## thermal ALD of Ir on Ir(100) from Ir(EtCp)(cod), then HCOOH, doses: 10 Pa for 2 s then 100 Pa for 10 s, with 5 s purges, cod: 1,5-cyclooctadiene
a mean-field microkinetic model on r2SCAN+rVV10//rev-vdW-DF2 (worse than guessing on published processes) results
remark: this model missed its lab check; the model has no sink for the precursor's carbon, so any that stays limits growth; no growth of Ir, with solid C favoured; that may be false, as this functional puts deposition too far uphill
net Ir growth per cycle (100 °C): 0.00 atoms/nm²
net Ir growth per cycle (200 °C): 0.00 atoms/nm²
net Ir growth per cycle (300 °C): 0.00 atoms/nm²

## two-step thermal ALD of IrSi on the Si termination of IrSi(011) (axis convention b < a < c) with the IrCl3 half-cycle followed by the SiH3N(CH3)2 half-cycle, doses: 10 Pa for 2 s then 100 Pa for 10 s, with 5 s purges
a mean-field microkinetic model on rev-vdW-DF2 (worse than guessing on published processes) results
remark: this model missed its lab check; growth from the precursor alone may be false; some by-products' volatility is assumed; saturation is unsure, as dense layers rebuild the surface; self-limited growth, off the film's composition; growth may be false, as a reactant would probably just condense
net Ir growth per cycle (100 °C): 0.51 atoms/nm²